Simulation summary

When a lanthanum substitutional on titanium in tetragonal perovskite barium titanate is calculated with DFT (r2SCAN) (remark: the perfect host is probably unstable at 0 K), the Bader charge of the La atom (defect charge +1) is 2.06 e.